CsHg2GaSe4 (I222, no. 23) by LDA -> mean electron mass 0.25 electron masses
Zr2Pt2GaSb (I-42d, no. 122) by r2SCAN (remark: doubtful) -> mean electron mass 0.97 electron masses
Zr3Pd4SbPAs2 (Fmm2) by rSCAN -> mean electron mass 0.37 electron masses
B4P3N (Imm2, no. 44) by r²SCAN+rVV10 -> mean electron mass 0.38 electron masses
Ga2TeSe (P63mc, no. 186) by HLE16 -> mean electron mass 0.21 electron masses
SiO2 (P1, no. 1) by mTASK -> mean electron mass 0.59 electron masses [experimental value: SiO2 (amorphous): electron mass = 0.5 m_e (film, tunnelling effective mass, thermally grown thin oxide, Fowler-Nordheim tunnelling)]
HfTiSnS6 (R3, no. 146), nanosheet, 2 ML by r²SCAN+D3(BJ) -> mean electron mass 0.56 electron masses
Rb3Na6SbAs2O12 (I222) by PBEsol -> mean electron mass 0.50 electron masses
K2Na2ThO4 (C2/m) by r2SCAN -> mean electron mass 0.63 electron masses
MgMn2O8 (P-3m1), sheet, 2 layers by HSE06+D3 (remark: doubtful) -> mean electron mass 5.90 electron masses
B6P (R-3m, no. 166) by PBEsol+D3 -> mean electron mass 0.37 electron masses
tungstenite (WS2) (P63/mmc, no. 194), nanosheet, number of layers: 1 by r²SCAN+rVV10 -> mean electron mass 0.30 electron masses
Na2Ta2SeS3 (P3m1) by PBEsol -> mean electron mass 0.48 electron masses
Ba3CaO4 (Pm-3m, no. 221) by PBEsol (remark: doubtful: two programs disagree under PBEsol) -> mean electron mass 0.52 electron masses
InSe, sheet by PBEsol -> mean electron mass 0.17 electron masses
In4SeS3, nanosheet by r2SCAN -> mean electron mass 0.24 electron masses
W2SeTe3 (P2/m, no. 10), nanosheet, 2 ML by rev-vdW-DF2 -> mean electron mass 0.51 electron masses
Ag2AlGaCl2Br6 (P1) by SOGGA11 -> mean electron mass 0.74 electron masses
CaPS3 (R-3, no. 148), nanosheet, 4 ML by HISS -> mean electron mass 0.57 electron masses
SnGe3Se4S4 (P1, no. 1) by r²SCAN+D3(BJ) -> mean electron mass 0.64 electron masses
NaHF2 (Pnnm) by LDA -> mean electron mass 0.59 electron masses
Ca2LaTaO6 (C2/m, no. 12) by r2SCAN -> mean electron mass 0.81 electron masses
Ba2As3P3 (Cm, no. 8) by r2SCAN -> mean electron mass 0.38 electron masses
SbNS (P21/c, no. 14) by HSE06+D3(BJ) (remark: doubtful) -> mean electron mass 0.62 electron masses